formula; case; functional; pre-kick average length of its Mo-Mo surface bonds [angstrom]; pre-recoil Mo–S bond distance between the kicked species and the surface [angstrom]; average S-Mo bond length to the surface before the kick [angstrom]; Mo-S interatomic distance within the group, before the kick [angstrom]; pre-recoil total Bader charge of the fragment [e]; Bader charge on the kicked Mo atom before the kick [e]
initially bare Mo(110), then modified (added S: 4.8 per nm²); recoil ejection of MoS from the surface, kick along the outward normal to the group MoS as a whole with ligands that it shared with its neighbours, which has 10 Mo-Mo, 1 Mo-S and 2 S-Mo bonds to the surface and whose Mo lies 1.74 Å below the highest atom, 0.84 nm² cell at 0 K; r²SCAN; 2.90; 2.78; 2.41; 2.44; -0.36; 0.34